Simulation summary

Calculations on CoSnY (Pnma) with r2SCAN meta-GGA yield a net magnetic moment μ of 0.00 μB/atom. Calculations on the (11-20) surface plane of Mg₂SeTe (R3m) with RPBE yield a RPBE adsorption energy of H of 1.69 eV. With HSE06 hybrid DFT, we obtain for CdO₆PdTe (P-31c) a calculated band gap of 3.34 eV. Calculations on the (001) surface of Ni2B (I4/mcm) with r2SCAN meta-GGA yield a r2SCAN-calculated energy of nondissociative adsorption of H₂S of -0.59 eV. With r2SCAN meta-GGA, we obtain for α-Na2PtO3 (C2/c) a net magnetic moment μ of 0.00 μB/atom. Calculations on Bi₂CNb₂ (R-3m) with r2SCAN meta-GGA yield a volume per atom of 21.5 Å³ per atom. Calculations on wurtzite gallium nitride with RPA on RPBE's orbitals, for r²SCAN's lowest face yield a surface energy in the random phase approximation of 1.99 J/m2. With r²SCAN with the RPA's correction, we obtain for a neutral O vacancy in ZnGaAlO4 (Imma) a RPA-corrected oxygen vacancy formation energy of 5.67 eV.